HSE06 predicts that an arsenic-on-silicon substitution next to oxygen at an interstitial site in 4H-silicon carbide (4H polytype, charge 0, spin 1/2, on the quasi-cubic site of Si, about C1 symmetry, nucleus: Si with 1 O at 1.63 Å and 3 C at 1.85 to 1.87 Å, with the most spin) (remark: this charge is never the stable one; probably depends on the cell's size; the isotropic part lacks core polarization) has a ²⁹Si A-tensor principal component of least magnitude of -92.2 MHz, a ²⁹Si A-tensor principal component of second-largest magnitude of -92.6 MHz and a largest-magnitude principal value of the ²⁹Si hyperfine tensor of -150 MHz. HSE06 predicts that tantalum at an interstitial site in beta-silicon nitride (charge +3, spin 1, about S6 symmetry, nucleus: Si with 4 N at 1.71 to 1.80 Å, 3.48 Å from the atom with the most spin, mean of 6 alike) (remark: the isotropic part lacks core polarization) has a ²⁹Si A-tensor principal component of least magnitude of -7.21 MHz, a ²⁹Si A-tensor principal component of second-largest magnitude of -7.40 MHz and a largest-magnitude principal value of the ²⁹Si hyperfine tensor of -9.18 MHz.